Computed values

crystal & symmetry & method & remark & result \\
\hline
Y2ZrN2 & R-3m & rVV10 & - & elastic constant C33 216.7 GPa; elastic constant C44 7.95 GPa; Poisson's ratio (Hill average) 0.355 \\
Ga₅NP₄ & I4̄ & DFT-PBEsol & - & long-wavelength refractive index (mean over directions) 3.238 \\
Ag2ZnSiS4 & I-42m & WC & - & mean electron effective mass 0.19 m_e \\
MgTaN₂ & I4₁/amd & DFT (LDA) & - & formation energy -1.49 eV/atom \\
Al₄Se₃S₃ & Cm & rVV10 & doubtful & mean electron effective mass 0.41 m_e \\
PdRh2Zn & I-4m2 & DFT-r2SCAN & - & density 11.29 g/cm³; mean distance to the nearest neighbour 2.694 Å; lattice constant a 3.825 Å; lattice constant c 7.590 Å; mean distance from the Pd site to its 12 nearest neighbours 2.698 Å \\
Ti₂NiAu & P4mm & MACE-MPA-0 (machine-learned potential) & - & lowest optical phonon at the zone centre (negative if imaginary) 114.2 cm⁻¹ \\
SrLa₂AlN & P4/mmm & DFT-PBEsol & - & formation energy -0.66 eV/atom \\
Al4NP3 & Amm2 & DFT-PBEsol & without LO-TO splitting & highest zone-center phonon frequency 554 cm-1 \\
Cs₃KH₃Br & Pmmm & DFT-PBEsol & doubtful & hole mass (harmonic mean over directions) 1.670 m_e \\
Na₂HOCl & P2₁/m & DFT-r2SCAN & - & volume 15.1 Å³/atom \\
Sr2Cu2HfSe5 & C2/m & DFT-r2SCAN & doubtful: the gap is so narrow that the bands may be inverted & hole mass (harmonic mean over directions) 0.473 m_e \\